| Compound | Symmetry | Case | Theory | Remark | Result |
|---|---|---|---|---|---|
| ordered Si$_{0.5}$Ge$_{0.25}$Sn$_{0.25}$ | R3m, No. 160 | -1% uniaxial strain along [0001] | GGA-PBE | - | density of states within about 0.2 eV of the Fermi level 0.054 states/eV per atom |
| HfAlB$_{4}$ | Pmmm, No. 47 | - | GGA-PBEsol | - | density of states within about 0.2 eV of the Fermi level 0.144 states/eV per atom |
| KSnS2 | R-3m | +1% uniaxial strain along [0001] | GGA-PBE | - | density of states within about 0.2 eV of the Fermi level 0.751 states/eV per atom; mean Fermi velocity 2.466 10⁵ m/s; energy relative to the unstrained cell 0.392 meV/atom; uniaxial stress, positive in tension 0.499 GPa |
| NbMoS$_{3}$Se | P3m1, No. 156 | - | LDA | - | density of states within about 0.2 eV of the Fermi level 0.452 states/eV per atom |
| CoNi$_{3}$Si$_{4}$ | Pm, No. 6 | at 8 GPa | GGA-PBE | - | density of states within about 0.2 eV of the Fermi level 0.284 states/eV per atom |
| NbCoCu | Imma, No. 74 | - | GGA-PBEsol | - | density of states within about 0.2 eV of the Fermi level 1.278 states/eV per atom; spin polarisation near the Fermi level 5.67 %; largest spin moment on one atom 0.225 μB |
| Zr | Fm-3m | - | GGA-PBE | - | density of states within about 0.2 eV of the Fermi level 1.505 states/eV per atom; mean Fermi velocity 4.811 10⁵ m/s |
| W$_{2}$MoSi$_{6}$ | C2/m, No. 12 | - | WC | - | density of states within about 0.2 eV of the Fermi level 0.084 states/eV per atom |
| Hf$_{2}$CoNi$_{2}$Si$_{4}$ | Imm2, No. 44 | at 6 GPa | r²SCAN | - | density of states within about 0.2 eV of the Fermi level 0.410 states/eV per atom |
| In$_{4}$Te$_{3}$ | R$\bar{3}$m, No. 166 | - | GGA-PBEsol | - | density of states within about 0.2 eV of the Fermi level 0.460 states/eV per atom |
| TaWN$_{2}$ | Pmm2, No. 25 | -3% biaxial strain in the (100) plane | LDA | - | density of states within about 0.2 eV of the Fermi level 0.397 states/eV per atom; mean Fermi velocity 5.514 10⁵ m/s |
| TaGe2Sb | R3m | +1% biaxial strain in the (0001) plane | r²SCAN | - | density of states within about 0.2 eV of the Fermi level 0.529 states/eV per atom; mean Fermi velocity 3.590 10⁵ m/s; energy relative to the unstrained cell 1.614 meV/atom; mean in-plane stress, positive in tension 1.362 GPa |
| PbSi | Fm$\bar{3}$m, No. 225 | - | GGA-PBEsol | - | density of states within about 0.2 eV of the Fermi level 0.588 states/eV per atom; mean Fermi velocity 13.33 10⁵ m/s |
| NiAs-type SnCu | - | +1% uniaxial strain along [0001] | PBEsol+D3(BJ) | - | density of states within about 0.2 eV of the Fermi level 0.324 states/eV per atom; mean Fermi velocity 11.10 10⁵ m/s |
| ZrMoSiGe | Pmmm, No. 47 | at 3 GPa | LDA | - | density of states within about 0.2 eV of the Fermi level 0.565 states/eV per atom; mean Fermi velocity 5.405 10⁵ m/s |
| AlCu | R$\bar{3}$m, No. 166 | - | GGA-PBE | - | density of states within about 0.2 eV of the Fermi level 0.331 states/eV per atom |
| In2BSb3 | P-3m1 | -1% biaxial strain in the (11-20) plane | GGA-PBEsol | - | density of states within about 0.2 eV of the Fermi level 0.446 states/eV per atom; mean in-plane stress, positive in tension -1.081 GPa |
| WS$_{2}$ | P$\bar{3}$m1, No. 164 | - | r²SCAN | - | density of states within about 0.2 eV of the Fermi level 0.345 states/eV per atom; mean Fermi velocity 4.746 10⁵ m/s |
| SiHfCN | Cm | - | SCAN | doubtful | density of states within about 0.2 eV of the Fermi level 0.107 states/eV per atom |
| TaMoS$_{4}$ | P$\bar{6}$m2, No. 187 | - | revPBE | - | density of states within about 0.2 eV of the Fermi level 0.386 states/eV per atom |
| B$_{5}$N$_{3}$As$_{2}$ | Imm2, No. 44 | - | GGA-PBEsol | - | density of states within about 0.2 eV of the Fermi level 0.042 states/eV per atom |
| ordered Ba$_{0.5}$Sr$_{0.5}$RuO$_{3}$ | Amm2, No. 38 | -2.4% biaxial strain in the (001) plane | GGA-PBEsol | - | density of states within about 0.2 eV of the Fermi level 0.652 states/eV per atom; energy relative to the unstrained cell 15.58 meV/atom; mean in-plane stress, positive in tension -8.137 GPa |
| AgCuIn$_{2}$ | P4mm, No. 99 | - | PBE+SOC | - | density of states within about 0.2 eV of the Fermi level 0.381 states/eV per atom; mean Fermi velocity 9.684 10⁵ m/s |
| FeCo$_{6}$Pt | P4/mmm, No. 123 | - | revPBE | - | density of states within about 0.2 eV of the Fermi level 1.138 states/eV per atom; spin polarisation near the Fermi level -66.27 %; largest spin moment on one atom 2.522 μB |
| MgIrAs$_{2}$ | R3m, No. 160 | - | GGA-PBE | - | density of states within about 0.2 eV of the Fermi level 0.535 states/eV per atom; mean Fermi velocity 4.735 10⁵ m/s |
| AlVAs2I2 | Cm | -4.5% uniaxial strain along [010], other dimensions held | PBE+D3(BJ) | - | density of states within about 0.2 eV of the Fermi level 0.435 states/eV per atom; spin polarisation near the Fermi level 7.89 %; largest spin moment on one atom 0.723 μB; energy relative to the unstrained cell 14.54 meV/atom; uniaxial stress, positive in tension -3.700 GPa |
| B2 WMo | Pm-3m | - | WC | - | density of states within about 0.2 eV of the Fermi level 0.533 states/eV per atom |
| CsV2P2 | I4/mmm | on the lattice of CsMn2P2 | MS2 | - | density of states within about 0.2 eV of the Fermi level 0.897 states/eV per atom |
| Mn$_{2}$FeNi$_{3}$ | Pmmm, No. 47 | - | GGA-PBEsol | - | density of states within about 0.2 eV of the Fermi level 1.251 states/eV per atom; spin polarisation near the Fermi level 33.25 %; largest spin moment on one atom 2.334 μB |
| B11 ZrAg | - | - | WC | - | density of states within about 0.2 eV of the Fermi level 0.578 states/eV per atom; mean Fermi velocity 4.839 10⁵ m/s |
| ordered Hf$_{0.5}$Zr$_{0.5}$ | P$\bar{3}$m1, No. 164 | - | GGA-PBE | - | density of states within about 0.2 eV of the Fermi level 0.898 states/eV per atom; mean Fermi velocity 3.281 10⁵ m/s |
| PtPdTe$_{2}$Se$_{2}$ | Pm, No. 6 | at 1 GPa | LDA | - | density of states within about 0.2 eV of the Fermi level 0.425 states/eV per atom |